- Ir3Rh3Pt2Al8 [C2/m]: LDA+SOC (remark: doubtful: it includes the strain energy of another functional's geometry) relative energy vs. the Fmm2 ordering with 57% heteroatomic pairs -4.328 meV atom⁻¹